First-principles data

crystal; symmetry; case; experiment; method; remark; result
27H-carborundum; -; ε_[11-20] = +1%, uniaxial; unstrained SiC (3C, F-43m): smallest direct gap 5.8 eV (X5v-X1c critical point transition, assigned with band calculation, reflectivity); r2SCAN meta-GGA; -; calculated minimum vertical band gap 3.470 eV
IrBa2O4; I4/mmm; biaxially strained by +0.8% in the (100) plane; -; r2SCAN+SOC; -; near-Fermi-level density of states (DOS, window half-width ≈ 0.2 eV) 0.430 states/eV per atom
In2PdBr4Cl2; I4/mmm; -; -; r2SCAN meta-GGA; -; "cell length a 7.208 angstrom; lattice parameter c 9.918 angstrom; density ρ 4.684 g/cc; average nearest-neighbour interatomic distance 2.669 angstrom; shortest Cl–neighbor distance in the first coordination shell 2.327 angstrom; longest Cl–X distance (X = first-shell neighbor) 2.327 angstrom"
Ag2CdSiSe2Te2; Fmm2; +2% biaxial strain in the (001) plane; -; PET-OMAD-S (machine-learned potential); -; cell volume per atom 28.1 Å³ per atom
Sn4Ge2S3Te3; P2/m; pressure: 6 GPa; -; r2SCAN meta-GGA; -; "cell length a 7.135 angstrom; unit-cell parameter b 4.038 angstrom; lattice parameter c 10.23 angstrom; density ρ 6.194 g/cc; average nearest-neighbour interatomic distance 2.796 angstrom; shortest S–neighbor distance in the first coordination shell 2.717 angstrom"
CoNi2CuSn4; P3m1; -; -; GGA-PBEsol; -; near-Fermi-level density of states (DOS, window half-width ≈ 0.2 eV) 0.585 states/eV per atom
Mg2BeSeTe2; Imm2; -; -; SevenNet-0+D3(BJ) (machine-learned potential); without LO-TO splitting; top zone-centre optical mode 433 cm⁻¹
MgHgZn2TeSe3; Cm; -1.5% biaxial strain in the (001) plane; -; HSE06 hybrid DFT; -; average electron effective mass 0.13 m0